Simulation summary

Within hybrid DFT (HSE06), a neutral Sr self-interstitial in Sr2Cu6As5 (space group I4/mmm, no. 139) (relative to the pure elements, supercell of 26 atoms) (remark: doubtful: it includes the strain energy of another functional's geometry) is found to have a defect formation enthalpy ΔH_f of 1.34 eV.
Within DFT (PBEsol), Mn2Pd3Au6 (space group C2/m, no. 12) is found to have an E_form of -0.14 eV atom⁻¹.
A Co-on-Ti substitution (site 3 of 3) in Ti4VO8 (space group C2/m, no. 12) (1/8 substitution) was studied in DFT (r2SCAN), where its a-axis length equals 9.988 Å, its lattice parameter b equals 5.858 Å, its lattice parameter c equals 5.748 Å, its average distance from the dopant site to its 6 nearest neighbors equals 2.067 Å and its relative change in mean atomic volume equals -0.859 %.
MnFeCu2Te4 (space group P-42m, no. 111) was studied in DFT (PBEsol) (remark: not the ground state), where its E_form equals -0.01 eV atom⁻¹.
Within hybrid DFT (HSE06), the (11-20) surface of corundum-type Ti2O3 (space group R-3c) (7.6 Å film) (remark: doubtful: this k-mesh is coarse for a metal) is found to have an E_vac − E_CBM of 3.34 eV.
Within r2SCAN+D4, the (010) surface of Mg2Cd2STe3 (space group Cm) (11.1 Å film) is found to have an E_vac − E_CBM of 3.51 eV.
KCuTe (space group P-6m2, no. 187) was studied in DFT (r2SCAN), where its calculated E_g equals 0.94 eV.
Within DFT (PBEsol), In2VO5 (space group Cmcm, no. 63) is found to have an E_form of -1.83 eV atom⁻¹.
Within hybrid DFT (HSE06), a neutral F vacancy defect in Li2TiF6 (space group P-31m, no. 162) (relative to the pure elements, supercell of 27 atoms) (remark: doubtful: it includes the strain energy of another functional's geometry) is found to have a defect formation enthalpy ΔH_f of 4.95 eV.
Within N12, Sn4PtS10 (space group C2/m) is found to have a calculated direct band gap of 1.642 eV.
Nb2Ir2GaBi (space group I-42d, no. 122) was studied in r2SCAN+rVV10 (remark: doubtful), where its electron band mass equals 0.27 mₑ.
A film with its surfaces parallel to the (110) planes of FeCo5Al4 (~8 Å thick) was studied in DFT (PBEsol), where its electronic density of states near the Fermi level (within about 0.2 eV) equals 0.716 states/eV per atom, its near-E_F spin polarization equals -16.93 % and its largest on-site spin moment equals 2.831 Bohr magnetons.
Within hybrid DFT (HSE06), Mn4Co8Al2SnSi (space group C2/m, no. 12) (remark: doubtful) is found to have an energy of mixing ΔE_mix (reference states: Mn2Co4AlSn and Mn2Co4AlSi, both in space group R-3m) of 3.037 meV atom⁻¹.
Within r2SCAN+rVV10, a neutral Ni vacancy defect in L21 Ni2CuSb (simulation box of 32 atoms) is found to have an electronic density of states near the Fermi level (within about 0.4 eV) of 0.489 states/eV per atom.
Within hybrid DFT (HSE06), Re substituting for Hf (12-fold site) in Hf5Te4 (space group I4/m) (1 in 15) is found to have an electronic density of states near the Fermi level (within about 0.4 eV) of 0.435 states/eV per atom.
The (100) facet of Ba2Cu2O3 (space group C2/m, no. 12) (t_film = 19.4 Å) was studied in rVV10, where its calculated E_g equals 1.54 eV.
The (110) facet of MgY2Sc (space group P4mm, no. 99) (t_film = 9.9 Å) was studied in SCAN+rVV10 (remark: doubtful: it includes the strain energy of another functional's geometry), where its surface energy γ equals 1.11 J m-2.
Within DFT (PBEsol), a film with its surfaces parallel to the (001) planes of Pt5Ni4 (thickness ≈ 8 Å, indexed as {210} in the underlying cubic cell, Au substituted for the outermost Ni) is found to have a mean distance to the closest neighbouring atom of 2.645 Å, a vertical distance between the top and bottom atoms of 7.087 Å and a distance from a substituent to the closest unsubstituted atom of the slab of 2.673 Å.
A Cl-on-P substitution in Nb4InC2P (space group P-6m2, no. 187) (1/4 substitution) was studied in SevenNet-0 (machine-learned potential), where its substitution energy E_sub equals 0.73 eV.
Hf3TaRu2 (space group P4/mmm) was studied in DFT (PBEsol), where its electronic density of states near the Fermi level (within about 0.4 eV) equals 0.638 states/eV per atom.
HfFeNiSi2 (space group I-4m2, no. 119) was studied in DFT (r2SCAN) (remark: without LO-TO splitting), where its highest Γ-point phonon frequency equals 534 1/cm.
Within DFT (PBEsol), V6NiPt3 (space group Amm2) (remark: doubtful: a label or description may not fit the structure that was computed) is found to have an energy of mixing ΔE_mix (reference states: V3Ni2 and V3Pt2, both in space group I4/mmm) of 0.826 meV atom⁻¹.
Within DFT (r2SCAN), Pb substituting for Al (site 2 of 2) in Ga3Al2P2As3 (space group Cm) (1 in 6) is found to have a calculated largest spacing between adjacent energy levels near the Fermi level of 1.114 eV and a calculated energy separation between the highest filled and lowest empty states of 0.000 eV.
A neutral Te vacancy defect (site 3 of 9) in a sheet of Sc2Bi2Sb2Te9 (relative to the pure elements, supercell of 30 atoms) was studied in r2SCAN+rVV10+SOC (remark: doubtful: it includes the strain energy of another functional's geometry), where its defect formation enthalpy ΔH_f equals 2.00 eV.